With r2SCAN ΔSCF on r2SCAN+rVV10 geometries, we obtain for a surface Al atom (bonded to 5 O, and to F of the adsorbate; 3.3 Å below the adsorbate-free surface's top heavy atom) beside reacted ClF3 (split into ClFO (with O from the slab, with no bond to the surface) and 2 × F (on Al)) on amorphous Al2O3 surface with OH at an areal density of 7.2 nm⁻² (coverage 0.90 per nm²) (remark: its lab check passed, but had no case like this; one small patch, and a learned potential made the glass; the surface is metastable, as it has a lower form; its calibration, in a metal, may not carry over; other products may be lower) a BE(Al 2p3/2) relative to E_vac of the surface prior to adsorption (single-line experimental calibration) of 79.16 eV.